First-principles data

With r2SCAN, we obtain for Al<sub>7</sub>Au<sub>4</sub>Mg<sub>3</sub> (#12) a volume per atom of 18 A^3/atom.

Calculations on Ga<sub>6</sub>YCa<sub>2</sub> (#191) with r2SCAN yield a mean net atomic charge of Ca from Bader analysis of 1.40 e, a mean net atomic charge of Y from Bader analysis of 1.67 e and a mean net atomic charge of Ga from Bader analysis of -0.75 e.

Calculations on La<sub>2</sub>ON (#166) with r2SCAN yield an interband contribution to ε<sub>2</sub> at 3 eV of 1.8 and an interband contribution to ε<sub>2</sub> at 5 eV of 2.6.

With r2SCAN, we obtain for IrRuLaBa<sub>3</sub>O<sub>9</sub> (#186) an E<sub>hull</sub> of 3 meV atom⁻¹, an E<sub>coh</sub> of 5.65 eV atom⁻¹, a mass density of 7.11 g/cc and a DFT+SOC formation energy of -2.388 eV atom⁻¹.

Calculations on MoCeBaN<sub>4</sub> (#11) with r2SCAN shifted to the HSE06 gap yield a refractive index in the long-wavelength limit of 2.60, a high-frequency relative permittivity of 6.74, a 589 nm refractive index of 2.98, a birefringence in the long-wavelength limit of 0.317, an optical anisotropy Δn (589 nm) of 0.575 and an E<sub>onset</sub> (direct absorption, α = 1/μm) of 2.29 eV.

With r2SCAN+rVV10, we obtain for ErPbCsCl<sub>6</sub> (#149) a volume per atom of 36 A^3/atom.

With r2SCAN, we obtain for AgGeF<sub>6</sub> (#2) an energy offset ΔE to the next same-spin valence band of 0.21 eV.

Calculations on Mg<sub>3</sub>PN (#11) with HSE06 yield a theoretical energy band gap of 2.3 eV.

With HSE06, we obtain for BaGeS3 (C2/m) a theoretical energy band gap of 3.2 eV.

Calculations on Ti2Pt9Ge (P4/mmm) with r2SCAN yield a G of 83.9 GPa, a Young's modulus (Y) of 226 GPa, a lateral contraction ratio ν of 0.35, a mass density of 17.6 g/cc, a K of 243 GPa and a universal elastic anisotropy (A<sub>U</sub>) of 0.20.

Calculations on Cu<sub>2</sub>Ba<sub>3</sub>P<sub>4</sub> (#12) with r2SCAN yield a 5d-projected local density of states at the Fermi level per eV per barium atom of 0.75, a 3d-projected local density of states at the Fermi level per eV per copper atom of 0.052 and a 3p-projected local density of states at the Fermi level per eV per phosphorus atom of 0.14.

With r2SCAN+rVV10, we obtain for Ni<sub>3</sub>CaBa (#156) an interband contribution to ε<sub>2</sub> at 3 eV of 7.9 and an interband contribution to ε<sub>2</sub> at 5 eV of 3.3.

Calculations on MnLaBaSe<sub>3</sub> (#63) with r2SCAN+rVV10 (remark: elastically unstable) yield a mass density of 5.55 g/cc.

With r2SCAN, we obtain for Fe<sub>2</sub>YSi<sub>2</sub>B (#123) a Curie–Weiss θ of 821 K.

Calculations on Bi<sub>2</sub>GaAu<sub>7</sub> (#115) with r2SCAN yield a real relative permittivity (n² − k²) at 633 nm of -15 and a dielectric loss factor ε″ at 633 nm wavelength of 19.

With r2SCAN+rVV10, we obtain for ZrLa<sub>3</sub>Na<sub>3</sub>Te<sub>8</sub> (#166) a d<sub>NN</sub>(Zr–Te) of 2.96 Å, a d<sub>NN</sub>(La–Te) of 3.20 Å and a d<sub>NN</sub>(Na–Te) of 3.21 Å.

Calculations on BaTiAs<sub>2</sub>O<sub>8</sub> (#12) with r2SCAN yield a m<sub>e</sub>* of 1.70 m_0.

With r2SCAN, we obtain for full-Heusler SnHfCo<sub>2</sub> a magnitude of the Co spin magnetic moment with spin-orbit coupling of 1.23 μB and a net spin magnetic moment including spin–orbit interaction of 2.00 μB per formula unit.

With r2SCAN+rVV10, we obtain for Ba2CuSb3 (Fmmm) a 5p orbital population per Ba atom (occupied states) of 6.0, a normalized first moment of the occupied Ba 5p projected density of states about E<sub>F</sub> of -13.83 eV, a 3d orbital population per Cu atom (occupied states) of 9.8, a normalized first moment of the occupied Cu 3d projected density of states about E<sub>F</sub> of -3.09 eV, a 5s orbital population per Sb atom (occupied states) of 1.8 and a normalized first moment of the occupied Sb 5s projected density of states about E<sub>F</sub> of -9.27 eV.

Calculations on PtCoFe<sub>2</sub> (#123) with r2SCAN yield a magnitude of the Fe spin magnetic moment with spin-orbit coupling of 3.18 μB and a magnitude of the Co spin magnetic moment with spin-orbit coupling of 1.97 μB.

With r2SCAN, we obtain for Y2Ag3ScS6 (C2/m) a 4d orbital population per Ag atom (occupied states) of 9.8, a barycentre of the filled part of the Ag 4d band referenced to the valence band edge E<sub>v</sub> of -3.23 eV, a 4d orbital population per Y atom (occupied states) of 1.8, a 3d orbital population per Sc atom (occupied states) of 1.6, a 3p orbital population per S atom (occupied states) of 4.9 and a barycentre of the filled part of the S 3p band referenced to the valence band edge E<sub>v</sub> of -2.71 eV.

With r2SCAN, we obtain for In<sub>4</sub>Mg<sub>4</sub>Sr<sub>3</sub> (#71) a g(E<sub>F</sub>) of 0.57 per eV per atom.

Calculations on GaZn<sub>7</sub>La<sub>2</sub> (#115) with r2SCAN yield a volume per atom of 19 A^3/atom.

Calculations on TiPtS<sub>4</sub> (#10) with r2SCAN+rVV10 yield a m<sub>e</sub>* of 0.80 m_0.